| Crystal | Symmetry | Case | Theory | Remark | Result |
|---|---|---|---|---|---|
| ordered Ge₀.₅Si₀.₅O₂ | C222₁ | +2% uniaxial strain along [001] | PBEsol | - | hole mass (harmonic mean over directions) 2.610 m_e; energy relative to the unstrained cell 0.420 meV/atom; uniaxial stress, positive in tension 0.854 GPa |
| InAlO₃ | R32 | -2.25% biaxial strain in the (11-20) plane | PBE+D3(BJ) | doubtful | hole mass (harmonic mean over directions) 1.329 m_e |
| Sr3HfTi2O9 | P4/mmm | +0.5% biaxial strain in the (100) plane | r2SCAN | - | hole mass (harmonic mean over directions) 1.286 m_e; energy relative to the unstrained cell 0.665 meV/atom; mean in-plane stress, positive in tension 1.973 GPa |
| Pb₃HfTi₂O₉ | Cmmm | - | PBEsol | doubtful | hole mass (harmonic mean over directions) 0.465 m_e |
| ordered GeS₀.₂₅Se₀.₂₅Te₀.₅ | Pm | - | TASK | doubtful: the gap is so narrow that the bands may be inverted | hole mass (harmonic mean over directions) 0.062 m_e |
| SnWO₅ | I4mm | - | PBE | doubtful | hole mass (harmonic mean over directions) 1.552 m_e |
| WMoS3Se | Cm | -1.5% biaxial strain in the (100) plane | PBE+D3(BJ) | - | hole mass (harmonic mean over directions) 0.821 m_e; energy relative to the unstrained cell 7.318 meV/atom; mean in-plane stress, positive in tension -4.338 GPa |
| Li₈TiO₆ | R3̄ | - | PBEsol | - | hole mass (harmonic mean over directions) 1.191 m_e |
| SrAu2Se4 | I41/a | - | LDA | - | hole mass (harmonic mean over directions) 1.082 m_e |
| barium tellurate (BaTeO₄) | F4̄3m | - | PBE | doubtful | hole mass (harmonic mean over directions) 2.135 m_e |
| Pb₂ZrSnO₆ | P4/mmm | at 4 GPa | r2SCAN | doubtful | hole mass (harmonic mean over directions) 0.519 m_e |
| gallium(II) sulfide (GaS) | - | ultrathin sheet | r²SCAN+rVV10 | doubtful | hole mass (harmonic mean over directions) 3.024 m_e |
| ordered Sn₀.₇₅Si₀.₂₅C | P4̄3m | - | LAK | - | hole mass (harmonic mean over directions) 0.503 m_e |
| Ge₂Bi₂Te₅ | R3m | +2.25% biaxial strain in the (0001) plane, other dimensions held | rSCAN | - | hole mass (harmonic mean over directions) 0.293 m_e |
| ScCu₃Se₃ | R3̄ | at 10 GPa | PBEsol | - | hole mass (harmonic mean over directions) 0.280 m_e |
| Li₇VAs₄ | C2/c | - | PBEsol | - | hole mass (harmonic mean over directions) 1.130 m_e |
| ordered Mg₀.₅Cd₀.₅Te | P3m1 | +3% shear strain between [1-100] and [0001] | PBE | - | hole mass (harmonic mean over directions) 0.297 m_e; energy relative to the unstrained cell 1.050 meV/atom; shear stress 0.316 GPa |
| MgPbSe2 | P3m1 | - | LDA | - | hole mass (harmonic mean over directions) 0.506 m_e |
| ordered Sn₀.₅Ge₀.₅O₂ | Pmn2₁ | - | PBE+U | - | hole mass (harmonic mean over directions) 1.540 m_e |
| Mg₄Zn₃O₇ | R3̄m | - | r2SCAN | - | hole mass (harmonic mean over directions) 1.294 m_e |
| gallium(II) telluride (GaTe) | - | ultrathin sheet, -2% biaxial strain in its plane | PBEsol | - | hole mass (harmonic mean over directions) 0.179 m_e; energy relative to the unstrained cell 7.636 meV/atom; mean in-plane stress, positive in tension -1.681 N/m |
| ordered Al₀.₂₅In₀.₇₅P | P4̄3m | -1% uniaxial strain along [110] | optB88-vdW | - | hole mass (harmonic mean over directions) 0.239 m_e |
| cuprous chromite (CuCrO₂) | C2/m | +1.6% uniaxial strain along [001] | PBEsol | doubtful | hole mass (harmonic mean over directions) 2.625 m_e |
| La2ScAlO6 | R-3 | - | PBE | doubtful | hole mass (harmonic mean over directions) 1.001 m_e |